Computed values

Crystal; Space group; Functional; Calculated extension of empty surface states into the gap from the conduction band edge [eV]; Calculated extension of filled surface states into the gap from the valence band edge [eV]; Calculated portion of the bandgap spanned by surface states [eV]
tetragonal lead titanium oxide Pb3Ti2O7; I4/mmm; a search for surface states (r2SCAN); 0.00; 0.00; 0.00